Computed values

## theta-Al₂O₃, (100) facet, 11.6 Å thick layer
MS2 results
ionization potential: 7.0 eV

## In3GaSe3S (space group Cm), sheet, 2 layers
LDA results
remark: doubtful
ionization potential: 5.5 eV